With r2SCAN, we obtain for AgCu2Ni2 in I4mm a formation energy per atom of 0.12 eV atom⁻¹.
Calculations on CuFeIr6 in P4/mmm ([110] axis strained uniaxially by -1.2%) with r2SCAN yield a net magnetic moment μ of 0.59 μ_B/atom.
With r2SCAN, we obtain for Cl4Cu2Mg in Aem2 (under 1 GPa) an atomic volume of 21.4 A^3/atom.
With BEEF-vdW, we obtain for HfIn3Sc3Se8 in R-3m a mh* (harmonic average over directions) of 0.249 mₑ, a modulus of rigidity (Hill average) of 21.88 GPa, a modulus of elasticity (Hill average) of 54.07 GPa, a single-crystal elastic constant C11 of 73.74 GPa and a single-crystal elastic constant C12 of 18.17 GPa.